| Crystal | Symmetry | System | Functional | Result |
|---|---|---|---|---|
| tetragonal ordered Mg₀.₅Cd₀.₅O | I-42d, no. 122 | at 12 GPa | evGW0@r²SCAN | computed band gap E_g 3.28 eV |
| MgCd3S4 | P-43m | - | PET-OMAD-S (machine-learned potential) | κ_l,avg (300 K) 8.852 W m⁻¹ K⁻¹; κ_l,avg (300 K, no isotope scattering) 9.165 W m⁻¹ K⁻¹ |